compound & space group & system & method & remark & defect formation energy [eV] \\
\hline
ZnHg$_3$CdSe$_5$ & Imm2 & neutral missing Hg atom (site 1 of 3), 30-atom supercell, elemental reference states & r2SCAN+SOC & doubtful: it includes the strain energy of another functional's geometry & 2.4 \\
Ca$_3$Li$_4$Si$_2$N$_6$ & C2/m & neutral missing N atom (4-fold site), 30-atom supercell, elemental reference states & MACE-MPA-0 (machine-learned potential) & - & 3.9 \\